DFT (PBEsol) run on CsMnInCl6 in P312 (remark: doubtful) finished: directional harmonic mean hole mass ⟨1/mh*⟩⁻¹ = 4.591 m_e